First-principles data

Formula & Space group & Theory & Electronic DOS in a window of about ±0.2 eV centered on the Fermi energy [states/eV per atom] \\
\hline
HfZrN2 & C2/m & LDA (VWN) & 0.252 \\